DFT results

| crystal | system | theory | remark | C11 [GPa] | C12 [GPa] | C13 [GPa] | C33 [GPa] | C44 [GPa] |
|---|---|---|---|---|---|---|---|---|
| wz-GaN:Li,P with 8.33% Li and 8.33% P as percentages of all cation sites | zero stress, one Ga₄₀Li₄P₄N₄₈ special quasirandom structure (SQS), single-domain | PBEsol | not checked against measurements | 297 | 111 | 85 | 302 | 79 |